amorphous SiO2 (4.1 OH/nm²), etch step (*O)2SiF2 + HF(g) → (*O)SiF3 + *OH (HF breaking the Si-O back bond), 1.45 nm² cell, Si site starting with 1.58 and 1.58 Å bonds to F and 1.59 and 1.61 Å bonds to O / rev-vdW-DF2//r²SCAN+rVV10 (remark: not checked against measurements; one patch of a glass that a learned potential made; one site of one small amorphous model; the surface is metastable, as it has a lower form) / adsorption energy before reaction (negative if bound) -0.58 eV
clean m-HfO2(001), F atom (in C5HF6O2; bonded to C; F-C 1.32 Å; one of 2 alike) of reacted hexafluoroacetylacetone (enol) (split into C5HF6O2 (on Hf and O) and H (on O)), coverage 0.95 × 10¹⁴ cm⁻² / r²SCAN ΔSCF on r²SCAN+rVV10 geometries (remark: not checked against measurements; the surface is metastable, as it has a lower form; other products may be lower) / core-level F 1s binding-energy shift (relative to F bonded to C in gaseous Hhfac, F-C 1.35 Å) -1.01 eV / initial-state part of the F 1s shift (relative to F bonded to C in gaseous Hhfac, F-C 1.35 Å) 0.02 eV / final-state (screening) part of the F 1s shift (relative to F bonded to C in gaseous Hhfac, F-C 1.35 Å) -1.03 eV